Simulation summary

crystal & space group & system & theory & remark & result \\
\hline
Ca₃Ba₃As₄P₂ & P-62m & at T = 300 K & r2SCAN+rVV10 & - & third-order anharmonic force in classically sampled thermal configurations as a percent of the harmonic force 21; percent 4-phonon contribution to τ⁻¹ of heat-carrying phonons 8; percentage contribution of tunneling to thermal conductivity 8 \\
PtFe₇ & Im-3m & - & DFT (r2SCAN) & - & largest phonon frequency in the Brillouin zone 321 cm⁻¹; mean phonon frequency 208 cm⁻¹; Debye temperature θD from the average phonon frequency 400 K; largest phonon band gap 0 cm⁻¹; energy of zero-point lattice vibrations 38.8 meV/atom; constant-volume specific heat capacity at 298 K 0.311 kJ/(kg K) \\
PdGeSeS₂ & C2/m & - & r2SCAN+SOC & The undoped crystal's own electrons and holes change the coefficient by 10 μV/K or more up to 10¹⁸ per cm³ at 900 K, and the second set's often at heavier doping and lower temperature too. Those values hang on the gap, and on giving electrons and holes the same relaxation time. r2SCAN usually makes a gap too narrow. HSE06 gives these bands a gap of 2.03 eV & ni(600 K) 5.3e+14 cm⁻³; ni(900 K) 7.6e+16 cm⁻³ \\
SnAg₂GeS₄ & Pmn2₁ & positive charge carriers (holes) & r2SCAN+SOC & - & Seebeck coefficient S at T = 600 K and doping concentration 1e+18 cm⁻³ 671 μV/K; Seebeck coefficient S at T = 600 K and doping concentration 1e+19 cm⁻³ 473 μV/K; Seebeck coefficient S at T = 600 K and doping concentration 1e+20 cm⁻³ 276 μV/K; Seebeck coefficient S at T = 600 K and doping concentration 1e+21 cm⁻³ 95 μV/K \\
Ca₂Si₅N₈ & Cc & - & DFT (r2SCAN) & - & rms displacement of N along the a axis at 298 K 0.071 Å; N rms displacement from equilibrium along b, ⟨u_b²⟩^(1/2), at 298 K 0.071 Å; rms thermal displacement of N atoms parallel to c at 298 K 0.072 Å \\
SnYF₇ & P2₁ & - & DFT (r2SCAN) & without LO-TO splitting & ω_max(Γ) 638 cm⁻¹ \\
Cd₂P₃Cl & C2/c & - & DFT (r2SCAN) & - & ε∞ 7.61; vibrational part of the static dielectric constant 5.85; refractive index n 2.76; linear birefringence 0.238; below-gap reflectance 0.219; electronic polarizability αe 22.3 Å³ per formula unit \\
Ca2RhHfO6 & P21/c & - & DFT (r2SCAN) & - & mean phonon frequency 327 cm⁻¹; Debye temperature θD from the average phonon frequency 627 K; largest phonon band gap 134 cm⁻¹; energy of zero-point lattice vibrations 60.7 meV/atom; constant-volume specific heat capacity at 298 K 0.435 kJ/(kg K) \\